Simulation summary

w-AlN:In with In at 33.3% of cation sites ((0001) film at 0% biaxial strain, one quasi-random Al32In16N48 cell, single domain) was studied in r2SCAN+rVV10, where its clamped-ion piezoelectric stress constant e33 equals -0.59 C/m2, its piezoelectric tensor component e33, internal-displacement contribution equals 1.90 C/m2 and its C33 (clamped-ion) equals 422 GPa.
w-GaN:Nd with Nd at 16.7% of cation sites (stress-free, one quasi-random Ga40Nd8N48 cell, single domain) was studied in r2SCAN+rVV10, where its clamped-ion piezoelectric stress constant e33 equals -0.94 C/m2, its piezoelectric tensor component e33, internal-displacement contribution equals 1.96 C/m2 and its C33 (clamped-ion) equals 381 GPa.
Within r2SCAN+rVV10, HfO2 (polar orthorhombic Pca2₁) doped with In on 6.25% of the cation sublattice and charge-balanced by vacancies on 1.56% of O sites ((111) film at -2% biaxial strain, one quasi-random Hf30In2O63 cell, single domain, axis 1 the long one and 3 along the polarization as counted from fluorite) is found to have a clamped-ion piezoelectric stress constant e33 of 0.58 C/m2, a piezoelectric tensor component e33, internal-displacement contribution of -2.09 C/m2 and a C33 (clamped-ion) of 474 GPa.
polar orthorhombic (Pca21) HfO2 with La on 6.25% of the cation sites and Nb on 6.25% of the cation sites ((001) film at +2% biaxial strain, one quasi-random Hf28La2Nb2O64 cell, single domain, axis 1 the long one and 3 along the polarization as counted from fluorite) was studied in r2SCAN+rVV10, where its clamped-ion piezoelectric stress constant e33 equals 0.58 C/m2, its piezoelectric tensor component e33, internal-displacement contribution equals -2.96 C/m2 and its C33 (clamped-ion) equals 424 GPa.
Within r2SCAN+rVV10, polar orthorhombic (Pca21) HfO2 with In on 12.5% of the cation sites and compensating vacancies on 3.12% of the O sites (stress-free, one quasi-random Hf28In4O62 cell, single domain, axis 1 the long one and 3 along the polarization as counted from fluorite) is found to have a clamped-ion piezoelectric stress constant e33 of 0.50 C/m2, a piezoelectric tensor component e33, internal-displacement contribution of -1.69 C/m2 and a C33 (clamped-ion) of 435 GPa.
Within r2SCAN+rVV10, polar orthorhombic (Pca21) Hf0.25Zr0.75O2 with Ca on 3.12% of the cation sites and compensating vacancies on 1.56% of the O sites (stress-free, one quasi-random Zr24Hf7CaO63 cell, single domain, axis 1 the long one and 3 along the polarization as counted from fluorite) is found to have a clamped-ion piezoelectric stress constant e33 of 0.60 C/m2, a piezoelectric tensor component e33, internal-displacement contribution of -2.06 C/m2 and a C33 (clamped-ion) of 421 GPa.
polar orthorhombic (Pca21) ZrO2 ((011) film at 0% biaxial strain, single domain, axis 1 the long one and 3 along the polarization as counted from fluorite) was studied in r2SCAN+rVV10, where its clamped-ion piezoelectric stress constant e33 equals 0.66 C/m2, its piezoelectric tensor component e33, internal-displacement contribution equals -2.32 C/m2 and its C33 (clamped-ion) equals 423 GPa.
wurtzite-structure AlN containing 33.3 at.% calcium and 16.7 at.% tantalum relative to total cations (stress-free, one quasi-random Al24Ca16Ta8N48 cell, single domain) was studied in r2SCAN+rVV10 (remark: functionals disagree widely), where its clamped-ion piezoelectric stress constant e33 equals -0.38 C/m2 and its piezoelectric tensor component e33, internal-displacement contribution equals 2.48 C/m2.
Within r2SCAN+rVV10, wurtzite-structure AlN containing 8.33 at.% zinc and 8.33 at.% titanium relative to total cations ((0001) film at -3% biaxial strain, one quasi-random Al40Zn4Ti4N48 cell, single domain) is found to have a clamped-ion piezoelectric stress constant e33 of -0.72 C/m2, a piezoelectric tensor component e33, internal-displacement contribution of 1.81 C/m2 and a C33 (clamped-ion) of 509 GPa.
HfO2 (polar orthorhombic Pca2₁) doped with Pb on 9.38% of the cation sublattice and charge-balanced by vacancies on 4.69% of O sites (stress-free, one quasi-random Hf29Pb3O61 cell, single domain, axis 1 the long one and 3 along the polarization as counted from fluorite) was studied in r2SCAN+rVV10, where its clamped-ion piezoelectric stress constant e33 equals 0.61 C/m2, its piezoelectric tensor component e33, internal-displacement contribution equals -2.11 C/m2 and its C33 (clamped-ion) equals 411 GPa.
Within r2SCAN+rVV10, wurtzite GaN with Mg on 8.33% of the cation sites and Nb on 4.17% of the cation sites (stress-free, one quasi-random Ga42Mg4Nb2N48 cell, single domain) is found to have a clamped-ion piezoelectric stress constant e33 of -0.86 C/m2, a piezoelectric tensor component e33, internal-displacement contribution of 1.80 C/m2 and a C33 (clamped-ion) of 436 GPa.
polar orthorhombic (Pca21) HfO2 with Ca on 3.12% of the cation sites and compensating vacancies on 1.56% of the O sites ((001) film at -3% biaxial strain, one quasi-random Hf31CaO63 cell, single domain, axis 1 the long one and 3 along the polarization as counted from fluorite) was studied in r2SCAN+rVV10 (remark: functionals disagree widely), where its clamped-ion piezoelectric stress constant e33 equals 0.64 C/m2 and its piezoelectric tensor component e33, internal-displacement contribution equals -1.12 C/m2.
Within r2SCAN+rVV10, polar orthorhombic (Pca21) ZrO2 with Ca on 3.12% of the cation sites, compensating vacancies on 1.56% of the O sites and uncompensated vacancies on 1.56% of the O sites (stress-free, one quasi-random Zr31CaO62 cell, single domain, axis 1 the long one and 3 along the polarization as counted from fluorite) is found to have a clamped-ion piezoelectric stress constant e33 of 0.61 C/m2, a piezoelectric tensor component e33, internal-displacement contribution of -2.24 C/m2 and a C33 (clamped-ion) of 409 GPa.
Within r2SCAN+rVV10, Hf0.5Zr0.5O2 (polar orthorhombic Pca2₁) doped with Sc on 6.25% of the cation sublattice and charge-balanced by vacancies on 1.56% of O sites ((111) film at -3% biaxial strain, one quasi-random Hf15Zr15Sc2O63 cell, single domain, axis 1 the long one and 3 along the polarization as counted from fluorite) is found to have a clamped-ion piezoelectric stress constant e33 of 0.62 C/m2, a piezoelectric tensor component e33, internal-displacement contribution of -2.71 C/m2 and a C33 (clamped-ion) of 472 GPa.
wurtzite-structure AlN containing 25 at.% magnesium and 25 at.% tin relative to total cations (stress-free, one quasi-random Al24Mg12Sn12N48 cell, single domain) was studied in r2SCAN+rVV10, where its clamped-ion piezoelectric stress constant e33 equals -0.44 C/m2, its piezoelectric tensor component e33, internal-displacement contribution equals 2.05 C/m2 and its C33 (clamped-ion) equals 390 GPa.
Within r2SCAN+rVV10, wurtzite AlN with Be on 12.5% of the cation sites and Si on 12.5% of the cation sites (stress-free, one quasi-random Al36Be6Si6N48 cell, single domain) is found to have a clamped-ion piezoelectric stress constant e33 of -0.46 C/m2, a piezoelectric tensor component e33, internal-displacement contribution of 1.72 C/m2 and a C33 (clamped-ion) of 497 GPa.
Within r2SCAN+rVV10, Sn-alloyed polar Pca2₁ HfO2 with Sn on 6.25% of cation sites ((111) film at 0% biaxial strain, one quasi-random Hf30Sn2O64 cell, single domain, axis 1 the long one and 3 along the polarization as counted from fluorite) is found to have a clamped-ion piezoelectric stress constant e33 of 0.60 C/m2, a piezoelectric tensor component e33, internal-displacement contribution of -2.24 C/m2 and a C33 (clamped-ion) of 454 GPa.
Within r2SCAN+rVV10, ZrO2 (polar orthorhombic Pca2₁) doped with Ca on 3.12% of the cation sublattice and charge-balanced by vacancies on 1.56% of O sites ((001) film at -3% biaxial strain, one quasi-random Zr31CaO63 cell, single domain, axis 1 the long one and 3 along the polarization as counted from fluorite) (remark: functionals disagree widely) is found to have a clamped-ion piezoelectric stress constant e33 of 0.67 C/m2 and a piezoelectric tensor component e33, internal-displacement contribution of -1.21 C/m2.
wurtzite-type AlN containing O at 6.25% of anion sites and charge-balancing cation vacancies at 2.08% of cation sites ((0001) film at 0% biaxial strain, Al47N45O3 cell, single domain) was studied in r2SCAN+rVV10, where its clamped-ion piezoelectric stress constant e33 equals -0.42 C/m2, its piezoelectric tensor component e33, internal-displacement contribution equals 1.89 C/m2 and its C33 (clamped-ion) equals 460 GPa.
Within r2SCAN+rVV10, polar orthorhombic (Pca21) ZrO2 with Mn on 6.25% of the cation sites and compensating vacancies on 3.12% of the O sites (stress-free, one quasi-random Zr30Mn2O62 cell, single domain, axis 1 the long one and 3 along the polarization as counted from fluorite) is found to have a clamped-ion piezoelectric stress constant e33 of 0.58 C/m2, a piezoelectric tensor component e33, internal-displacement contribution of -1.88 C/m2 and a C33 (clamped-ion) of 406 GPa.
Within r2SCAN+rVV10, ZrO2 (polar orthorhombic Pca2₁) doped with Be on 3.12% of the cation sublattice and charge-balanced by vacancies on 1.56% of O sites ((111) film at -2% biaxial strain, one quasi-random Zr31BeO63 cell, single domain, axis 1 the long one and 3 along the polarization as counted from fluorite) is found to have a clamped-ion piezoelectric stress constant e33 of 0.63 C/m2, a piezoelectric tensor component e33, internal-displacement contribution of -3.07 C/m2 and a C33 (clamped-ion) of 437 GPa.
HfO2 (polar orthorhombic Pca2₁) doped with Ba on 3.12% of the cation sublattice and charge-balanced by vacancies on 1.56% of O sites ((001) film at -3% biaxial strain, one quasi-random Hf31BaO63 cell, single domain, axis 1 the long one and 3 along the polarization as counted from fluorite) was studied in r2SCAN+rVV10 (remark: functionals disagree widely), where its clamped-ion piezoelectric stress constant e33 equals 0.63 C/m2 and its piezoelectric tensor component e33, internal-displacement contribution equals -1.23 C/m2.
Within r2SCAN+rVV10, polar orthorhombic (Pca21) ZrO2 with Sr on 3.12% of the cation sites and compensating vacancies on 1.56% of the O sites ((111) film at -3% biaxial strain, one quasi-random Zr31SrO63 cell, single domain, axis 1 the long one and 3 along the polarization as counted from fluorite) is found to have a clamped-ion piezoelectric stress constant e33 of 0.60 C/m2, a piezoelectric tensor component e33, internal-displacement contribution of -3.60 C/m2 and a C33 (clamped-ion) of 440 GPa.
Within r2SCAN+rVV10, polar orthorhombic (Pca21) ZrO2 with Y on 6.25% of the cation sites and Nb on 6.25% of the cation sites ((001) film at -2% biaxial strain, one quasi-random Zr28Y2Nb2O64 cell, single domain, axis 1 the long one and 3 along the polarization as counted from fluorite) is found to have a clamped-ion piezoelectric stress constant e33 of 0.69 C/m2, a piezoelectric tensor component e33, internal-displacement contribution of -1.71 C/m2 and a C33 (clamped-ion) of 434 GPa.
Within r2SCAN+rVV10, wurtzite-structure Al0.67Sc0.33N containing 4.17 at.% zinc and 4.17 at.% titanium relative to total cations (stress-free, one quasi-random Al28Sc16Ti2Zn2N48 cell, single domain) is found to have a clamped-ion piezoelectric stress constant e33 of -0.56 C/m2, a piezoelectric tensor component e33, internal-displacement contribution of 3.25 C/m2 and a C33 (clamped-ion) of 355 GPa.
Within r2SCAN+rVV10, w-ZnO:Mg with Mg at 50% of cation sites ((0001) film at -1% biaxial strain, one quasi-random Zn24Mg24O48 cell, single domain) is found to have a clamped-ion piezoelectric stress constant e33 of -0.42 C/m2, a piezoelectric tensor component e33, internal-displacement contribution of 1.78 C/m2 and a C33 (clamped-ion) of 299 GPa.
Within r2SCAN+rVV10, cation-deficient wurtzite AlN with 2.08% of cation sites vacant to compensate Zr on 6.25% of cation sites ((0001) film at -3% biaxial strain, one quasi-random Al44Zr3N48 cell, single domain) is found to have a clamped-ion piezoelectric stress constant e33 of -0.59 C/m2, a piezoelectric tensor component e33, internal-displacement contribution of 2.50 C/m2 and a C33 (clamped-ion) of 506 GPa.
wurtzite Zn0.67Mg0.33O with Se on 8.33% of the anion sites (stress-free, one quasi-random Zn32Mg16O44Se4 cell, single domain) was studied in r2SCAN+rVV10, where its clamped-ion piezoelectric stress constant e33 equals -0.46 C/m2, its piezoelectric tensor component e33, internal-displacement contribution equals 1.84 C/m2 and its C33 (clamped-ion) equals 277 GPa.
Ti-alloyed polar Pca2₁ Hf0.5Zr0.5O2 with Ti on 18.8% of cation sites (stress-free, one quasi-random Hf13Zr13Ti6O64 cell, single domain, axis 1 the long one and 3 along the polarization as counted from fluorite) was studied in r2SCAN+rVV10, where its clamped-ion piezoelectric stress constant e33 equals 0.66 C/m2, its piezoelectric tensor component e33, internal-displacement contribution equals -3.36 C/m2 and its C33 (clamped-ion) equals 442 GPa.
Within r2SCAN+rVV10, w-AlN:Sc with Sc at 4.17% of cation sites (stress-free, one quasi-random Al46Sc2N48 cell, single domain) is found to have a clamped-ion piezoelectric stress constant e33 of -0.45 C/m2, a piezoelectric tensor component e33, internal-displacement contribution of 2.05 C/m2 and a C33 (clamped-ion) of 458 GPa.
wurtzite AlN with Ca on 16.7% of the cation sites and Ti on 16.7% of the cation sites ((0001) film at -2% biaxial strain, one quasi-random Al32Ca8Ti8N48 cell, single domain) was studied in r2SCAN+rVV10, where its clamped-ion piezoelectric stress constant e33 equals -0.69 C/m2, its piezoelectric tensor component e33, internal-displacement contribution equals 1.82 C/m2 and its C33 (clamped-ion) equals 405 GPa.
wurtzite-structure GaN containing 4.17 at.% beryllium and 4.17 at.% tin relative to total cations (stress-free, one quasi-random Ga44Be2Sn2N48 cell, single domain) was studied in r2SCAN+rVV10, where its clamped-ion piezoelectric stress constant e33 equals -0.85 C/m2, its piezoelectric tensor component e33, internal-displacement contribution equals 1.64 C/m2 and its C33 (clamped-ion) equals 462 GPa.